With r²SCAN, we obtain for a Si vacancy holding 4 added H near the interface of SiO2 on Si0.75Ge0.25(110) with the in-plane lattice of Si (2.9 Å into the Si0.75Ge0.25 from interface 1) (remark: one site in one model; not checked against measurements) an energy gained on binding 4 isolated hydrogen atoms, Fermi level at the CBM of Si0.75Ge0.25 of 10.76 eV.

Calculations on a Si vacancy with added 4 H near the interface of pseudomorphic Si0.75Ge0.25 on Si(001) (3.4 Å into the Si from interface 1) with r²SCAN (remark: one site in one model; not checked against measurements) yield an E_bind (positive = bound) referenced to 4 H atoms in vacuum, EF = (E_VBM + E_CBM)/2 of Si0.75Ge0.25 of 12.24 eV and an energy gained on binding 4 isolated hydrogen atoms, Fermi level at the CBM of Si0.75Ge0.25 of 11.79 eV.